## amorphous Al2O3 with 7.2 OH per nm², reaction C4H10O3P* + H2 → BuPO3H2 + H* at a full inhibitor layer of butylphosphonic acid (bound by BuPO3H2 + OH* → PC4H10O3* + H2O; 5.4 per nm²), 1.11 nm² cell
rev-vdW-DF2//r²SCAN+rVV10 results
remark: r2SCAN+rVV10 missed its lab check on layers' densities and losses; one patch of a glass that a learned potential made; the reference surface relaxed to a lower form; the slab has a lower form
reaction energy from the separated reactants to the adsorbed products: 1.51 eV